DFT results

ordered Sn0.1Si0.4Ge0.5 (R3m), V_Ge^{0} (site 4 of 5), periodic cell with 30 atoms / PBEsol / mean outward shift of the defect site's first shell of neighbours -0.610 Å / largest shift of a host atom 2.072 Å
ordered Sn0.75Ge0.25O2 (Cmmm), V_Sn^{0} (site 2 of 2), periodic cell with 24 atoms / PBE / mean outward shift of the defect site's first shell of neighbours 0.110 Å / largest shift of a host atom 0.170 Å
CsCl-type GaIr, Ga_Ir^{0}, periodic cell with 32 atoms / PBEsol / mean outward shift of the defect site's first shell of neighbours 0.036 Å / largest shift of a host atom 0.036 Å
ordered CoGe0.25Si0.75 (R3), Ge_Co^{0} (next to 6 Co, 1 Ge and 6 Si), periodic cell with 32 atoms / PBEsol / mean outward shift of the defect site's first shell of neighbours 0.053 Å / largest shift of a host atom 0.219 Å
Sn4SiGe3 (P3m1), neutral Si vacancy, 32-atom cell / PBEsol / mean outward shift of the defect site's first shell of neighbours -0.473 Å / largest shift of a host atom 1.929 Å
Al4ScYN6 (Cm), V_N^{0} (site 2 of 4), periodic cell with 36 atoms / PBEsol / mean outward shift of the defect site's first shell of neighbours -0.006 Å / largest shift of a host atom 0.104 Å
Fe2SrP4O14 (P-1), Fe_P^{0} (site 2 of 2), periodic cell with 42 atoms / PBE (remark: not the ground state) / mean outward shift of the defect site's first shell of neighbours 0.144 Å / largest shift of a host atom 0.505 Å
AlGa2In3P6 (P3m1), V_P^{0} (site 2 of 6), periodic cell with 36 atoms / r2SCAN / mean outward shift of the defect site's first shell of neighbours -0.254 Å / largest shift of a host atom 0.376 Å
MoW2Si6 (C222), V_Si^{0} (next to 3 Mo, 5 Si and 2 W), periodic cell with 36 atoms / PBE / mean outward shift of the defect site's first shell of neighbours -0.057 Å / largest shift of a host atom 0.182 Å
Ga5AlN6 (Cm), neutral Ga vacancy (site 4 of 5), 24-atom cell / PBE / mean outward shift of the defect site's first shell of neighbours 0.195 Å / largest shift of a host atom 0.228 Å
ordered Cd0.5Zn0.5S (R3m), V_Zn^{0}, periodic cell with 28 atoms / PBEsol / mean outward shift of the defect site's first shell of neighbours 0.006 Å / largest shift of a host atom 0.199 Å
InSbSeTe2 (Cm), V_Te^{0} (site 2 of 4), periodic cell with 30 atoms / PBE+D3(BJ) / mean outward shift of the defect site's first shell of neighbours 0.220 Å / largest shift of a host atom 0.238 Å
ordered Ge0.25Si0.75O2 (C2), V_Si^{0} (site 2 of 2), periodic cell with 24 atoms / LDA / mean outward shift of the defect site's first shell of neighbours -0.293 Å / largest shift of a host atom 0.727 Å
ordered Ge0.25Si0.75 (P3m1), V_Si^{0} (next to 4 Si), periodic cell with 72 atoms / r2SCAN / mean outward shift of the defect site's first shell of neighbours -0.598 Å / largest shift of a host atom 2.281 Å
ordered Sn0.5Si0.5C (P3m1), V_C^{0} (next to 4 Si), periodic cell with 32 atoms / PBEsol / mean outward shift of the defect site's first shell of neighbours 0.052 Å / largest shift of a host atom 0.199 Å
Zn2MgO3 (P3m1), V_O^{0} (site 2 of 6), periodic cell with 36 atoms / PBE / mean outward shift of the defect site's first shell of neighbours 0.022 Å / largest shift of a host atom 0.034 Å
IrAl (R-3m), V_Al^{0}, periodic cell with 32 atoms / r2SCAN / mean outward shift of the defect site's first shell of neighbours -0.025 Å / largest shift of a host atom 0.076 Å
MoNbSe4 (P-6m2), Mo_Nb^{0}, periodic cell with 24 atoms / PBE+D3(BJ) / mean outward shift of the defect site's first shell of neighbours -0.037 Å / largest shift of a host atom 0.066 Å
Al3As2Sb (P3m1), Al_Sb^{0}, periodic cell with 24 atoms / PBEsol / mean outward shift of the defect site's first shell of neighbours -0.044 Å / largest shift of a host atom 0.117 Å
trigonal Te (P3121), neutral Te vacancy, 27-atom cell / PBE+D3(BJ) / mean outward shift of the defect site's first shell of neighbours -0.215 Å / largest shift of a host atom 0.226 Å
alpha′-Ag3In (Pm-3m), neutral In vacancy, 32-atom cell / PBEsol / mean outward shift of the defect site's first shell of neighbours -0.053 Å / largest shift of a host atom 0.053 Å
AlWNbC (P63mc), Al_W^{0}, periodic cell with 32 atoms / r2SCAN / mean outward shift of the defect site's first shell of neighbours -0.017 Å / largest shift of a host atom 0.034 Å
Pb2SSe (R-3m), neutral Pb-on-Se antisite, 28-atom cell / PBEsol / mean outward shift of the defect site's first shell of neighbours 0.061 Å / largest shift of a host atom 0.108 Å
BP (boron phosphide) (I-4m2), V_P^{0}, biaxially strained by +1.6% in the (001) plane, cell of 32 atoms / PBE / mean outward shift of the defect site's first shell of neighbours 0.182 Å / largest shift of a host atom 0.183 Å